First-principles data

With MACE-MPA-0 (machine-learned potential), we obtain for orthorhombic In$_2$GaSb$_3$ (space group Imm2, orthorhombic) a Debye temperature derived from elastic moduli of 198.7 K.

Calculations on LuGa2AlO6 (space group R3) with r2SCAN yield a Debye temperature derived from elastic moduli of 548.3 K.

With PET-OMat-S (machine-learned potential), we obtain for monoclinic Al$_4$NPAs$_2$ (space group Cm, monoclinic) a Debye temperature derived from elastic moduli of 477.2 K.

Calculations on monoclinic SiGe$_5$ (space group P2$_1$, monoclinic) with PET-MAD-S 1.6 (machine-learned potential) yield a Debye temperature derived from elastic moduli of 351.3 K.

Calculations on GaAlAs2 (space group P3m1) with PBE yield a Debye temperature derived from elastic moduli of 344.6 K.

Calculations on triclinic Al$_3$GaB$_2$N$_6$ (space group P1, triclinic) with PET-MAD-S 1.6+D3(BJ) (machine-learned potential) yield a Debye temperature derived from elastic moduli of 1012 K.

With PBEsol, we obtain for CuPt-ordered GaP$_{0.5}$As$_{0.5}$ (space group R3m, rhombohedral) a Debye temperature derived from elastic moduli of 377.9 K.

Calculations on CoCdSb2S2 (space group Pm) with LDA yield a Debye temperature derived from elastic moduli of 285.1 K.

Calculations on rock-salt GeSe (space group Fm$\bar{3}$m, cubic) with PBEsol yield a Debye temperature derived from elastic moduli of 345.9 K.

With PBE, we obtain for CdBe4Se5 (space group I-4m2) a Debye temperature derived from elastic moduli of 356.9 K.

With GFN1-xTB (tight binding), we obtain for monoclinic Ga$_5$PAs$_3$Sb (space group Cm, monoclinic) a Debye temperature derived from elastic moduli of 280.6 K.

With MACE-MPA-0 (machine-learned potential), we obtain for orthorhombic CrFeNi$_2$ (space group Pmmm, orthorhombic) a Debye temperature derived from elastic moduli of 522.4 K.